DFT results

Formula & Case & Method & Remark & Result \\
\hline
polar Pca2₁ phase of HfO2 with 18.8 cat.% Pr and compensating vacancies on 4.69% of O sites & fully relaxed Hf26Pr6O61 supercell, one special quasi-random structure & DFT-r2SCAN & the polar phase is strongly distorted & mean static relative permittivity at constant strain 24.0; εa at fixed strain (static, long axis) 22.5; clamped static relative permittivity along b 24.7; clamped static relative permittivity along the polar axis c 24.7 \\
perovskite SrZrO3 with 1 Mg for Zr and 2 Ta for Zr in 8 formula units & lowest arrangement found, stress-free, space group P-1, pseudocubic axes a ≤ b ≤ c, single domain at 0 K and fixed strain & DFT (LDA) & the same calculation in r2SCAN+rVV10 missed its lab check & orientationally averaged static dielectric constant 35.9; static dielectric constant along a 35.4; static permittivity in the b direction 38.2; zero-frequency relative permittivity for E ∥ c 34.1 \\
tetragonal (P42/nmc) ZrO2 co-doped with 3.12 at.% Ba and 3.12 at.% Mo (cation basis) & fully relaxed Zr30BaMoO64 supercell, one special quasi-random structure & DFT-r2SCAN & the same calculation in r2SCAN+rVV10 missed its lab check & mean static relative permittivity at constant strain 47.2; minimum principal value of the static relative permittivity tensor at fixed strain 20.5; intermediate principal clamped static permittivity ε^S 57.1; largest eigenvalue of the static dielectric tensor at fixed strain 64.0 \\
(001) rs-MgO/rs-ZnO SL & 3:1 cation-plane layering, stress-free cell, P4/mmm symmetry, pc axes with a ≤ b, single domain at 0 K under fixed strain & DFT (LDA) & not checked against measurements; r2SCAN+rVV10 misses the rise in permittivity seen in real (Be,Mg)O films & orientationally averaged static dielectric constant 11.9; out-of-plane static dielectric constant 11.5; static dielectric constant along a 12.2; static permittivity in the b direction 12.2; zero-frequency relative permittivity for E ∥ c 11.5 \\
tetragonal (P42/nmc) HfO2 co-doped with Y on 6.25% and Ce on 3.12% of the cation sites, with compensating vacancies on 1.56% of the O sites & fully relaxed Hf29Y2CeO63 supercell, one special quasi-random structure & DFT (LDA) & the same calculation in r2SCAN+rVV10 missed its lab check; linear only in small fields & mean static relative permittivity at constant strain 38.2; minimum principal value of the static relative permittivity tensor at fixed strain 22.8; intermediate principal clamped static permittivity ε^S 40.6; largest eigenvalue of the static dielectric tensor at fixed strain 51.2 \\
anatase TiO2/ZrO2 (001) superlattice & 5 and 1 cation planes in turn, stress-free, space group C2, the ideal anatase cell's axes a ≤ b, single domain at 0 K and fixed strain & r2SCAN+rVV10 with PBEsol's Born charges and ε∞ & this method missed its lab check; functionals disagree on whether it's polar; the cell is polar, so this may be a frozen ferroelectric's response & orientationally averaged static dielectric constant 59.6; out-of-plane static dielectric constant 25.0; static dielectric constant along a 76.8; static permittivity in the b direction 76.8; zero-frequency relative permittivity for E ∥ c 25.0 \\
anion-substituted t-phase ZrO2 (P42/nmc) with 1.56% N and 1.56% Cl on anion sites & σ = 0, Zr32O62NCl supercell & DFT-r2SCAN & the same calculation in r2SCAN+rVV10 missed its lab check; the tetragonal cell is distorted, and is tetragonal only on average; functionals disagree widely & mean static relative permittivity at constant strain 49.5; minimum principal value of the static relative permittivity tensor at fixed strain 19.7; intermediate principal clamped static permittivity ε^S 56.0; largest eigenvalue of the static dielectric tensor at fixed strain 72.8 \\
tetragonal (P42/nmc) ZrO2 co-doped with 12.5 at.% Sc and 6.25 at.% W (cation basis) & fully relaxed Zr26Sc4W2O64 supercell, one special quasi-random structure & r2SCAN+rVV10 & this method missed its lab check & mean static relative permittivity at constant strain 41.9; minimum principal value of the static relative permittivity tensor at fixed strain 22.2; intermediate principal clamped static permittivity ε^S 45.1; largest eigenvalue of the static dielectric tensor at fixed strain 58.4 \\
Al- and Mo-codoped o-HfO2 (Pca2₁), Al at 12.5% and Mo at 6.25% of the cation sublattice & fully relaxed Hf26Al4Mo2O64 supercell, one special quasi-random structure & DFT-PBEsol & - & mean static relative permittivity at constant strain 25.5; εa at fixed strain (static, long axis) 20.0; clamped static relative permittivity along b 28.7; clamped static relative permittivity along the polar axis c 27.8 \\
rock-salt MgO with 6 Be for Mg in 16 formula units & lowest arrangement found, stress-free, space group P1, pseudocubic axes a ≤ b ≤ c, single domain at 0 K and fixed strain & DFT-PBEsol & the same calculation in r2SCAN+rVV10 missed its lab check; the rock-salt cell is probably only metastable; the rock-salt cell is far from its ideal form; r2SCAN+rVV10 misses the rise in permittivity seen in real (Be,Mg)O films & orientationally averaged static dielectric constant 13.0; zero-frequency relative permittivity for E ∥ c 24.4 \\
polar Pca2₁ phase of Hf0.5Zr0.5O2 with 3.12 cat.% Sc and F on 1.56% of anion sites & fully relaxed Zr16Hf15ScO63F supercell, one special quasi-random structure & r2SCAN+rVV10 & - & mean static relative permittivity at constant strain 22.6; εa at fixed strain (static, long axis) 19.9; clamped static relative permittivity along b 24.3; clamped static relative permittivity along the polar axis c 23.8 \\
B-doped rutile TiO2 (3 B on Ti sites and 1 on interstitial sites per 12 f.u.) & energetically most favorable arrangement found, no external stress, P1 space group, axes of the rutile parent cell with a ≤ b, single-domain fixed-cell response at 0 K & r2SCAN+rVV10 with PBEsol's Born charges and ε∞ & this method missed its lab check; the rutile cell is partly reconstructed; the rutile cell can't hold a distortion that may lower it; the cell is polar, so this may be a frozen ferroelectric's response; undoped rutile TiO2 comes out much too soft & orientationally averaged static dielectric constant 43.6; static dielectric constant along a 50.6; static permittivity in the b direction 43.0; zero-frequency relative permittivity for E ∥ c 37.2 \\
ZrO2:Ba,Ta (6.25 and 12.5 cat%, respectively) in the monoclinic P21/c phase & fully relaxed Zr26Ta4Ba2O64 supercell, one special quasi-random structure & DFT-r2SCAN & - & mean static relative permittivity at constant strain 22.8; minimum principal value of the static relative permittivity tensor at fixed strain 18.3; intermediate principal clamped static permittivity ε^S 23.8; largest eigenvalue of the static dielectric tensor at fixed strain 26.2 \\
(Bi, Sc) co-substituted perovskite CaTiO3 (1 Bi on Ca sites and 1 Sc on Ti sites per 8 formula units) & constant-strain, single-domain values at 0 K for one stress-free quasirandom P1 structure, pseudocubic axes ordered a ≤ b ≤ c & r2SCAN+rVV10 with PBEsol's Born charges and ε∞ & this method missed its lab check; the perovskite cell's tilts and polarity may come from its cation order; functionals disagree on how polar it is; the cell is polar, so this may be a frozen ferroelectric's response; r2SCAN+rVV10 overestimates undoped CaTiO3's permittivity & orientationally averaged static dielectric constant 116; static dielectric constant along a 115; static permittivity in the b direction 134; zero-frequency relative permittivity for E ∥ c 100 \\
HfO2:Y (monoclinic P21/c, Y = 12.5% of cations, compensating V_O = 3.12% of O sites, adjacent cation planes ⊥ polar-phase b filled sequentially with Y) & σ = 0, Hf28Y4O62 supercell & DFT-HSE06 & - & mean static relative permittivity at constant strain 16.8; minimum principal value of the static relative permittivity tensor at fixed strain 14.7; intermediate principal clamped static permittivity ε^S 17.6; largest eigenvalue of the static dielectric tensor at fixed strain 18.0 \\
HfO2:Y,V (9.38 and 9.38 cat%, respectively) in the monoclinic P21/c phase & fully relaxed Hf26Y3V3O64 supercell, one special quasi-random structure & DFT-r2SCAN & - & mean static relative permittivity at constant strain 21.7; minimum principal value of the static relative permittivity tensor at fixed strain 16.8; intermediate principal clamped static permittivity ε^S 23.0; largest eigenvalue of the static dielectric tensor at fixed strain 25.3 \\